Computed values

ordered Ga₀.₆Al₀.₄As₀.₂Sb₀.₈ in Imm2, +1.5% uniaxial strain along [010] by PBEsol -> volume 27.7 Å³ per atom
O₆TaVZn in P1 by PBEsol -> lowest optical phonon at the zone centre (negative if imaginary) 58.22 cm⁻¹, mean electronic relative permittivity 4.038, long-wavelength refractive index (mean over directions) 2.010
Co₄Fe₃Ge₂ in P3̄m1 by r²SCAN -> formation energy -0.17 eV per atom
MgSe₃Zn₂ in P31m by evGW@r2SCAN -> calculated smallest direct gap 3.428 eV
GaIn₂N₄Y in P4̄2m by r²SCAN -> lowest optical phonon at the zone centre (negative if imaginary) 121.7 cm⁻¹, mean electronic relative permittivity 6.835, long-wavelength refractive index (mean over directions) 2.615
MoAl2Cu in P4/mmm by HSE06 -> density of states within about 0.2 eV of the Fermi level 0.453 states/eV per atom
BaCa₂O₃ in Immm by r2SCAN+rVV10 (remark: doubtful) -> electron effective mass 0.57 electron masses
LaLu₃O₆ in Pmn2₁ by PBEsol -> highest zone-centre vibration of the computed cell 588.9 cm⁻¹, energy of mixing from La2O3 and Lu2O3 in the Pnma structure 18.86 meV/atom
MgV2S6 in C2/m, -1.5% biaxial strain in the (001) plane by SOGGA11-X -> calculated band gap 3.22 eV
AgTaTe₃ in Cmcm by HSE06 -> density of states within about 0.2 eV of the Fermi level 0.064 states/eV per atom
rhombohedral potassium niobium oxide in R3m, +1.5% shear strain between [11-20] and [1-100] by mBEEF -> calculated smallest direct gap 4.194 eV
Al₇As₄P₃ in R3m by PET-OMAD-S (machine-learned potential) -> formation energy -0.48 eV per atom